We ran PET-MAD-S 1.6 (machine-learned potential) on Ta₂SiGe (space group Pmmm) and found that its K0 is 175 GPa.

We ran LDA on Zr₄CoIr₃Sb₄ (space group P4̄3m) and found that its K0 is 176 GPa.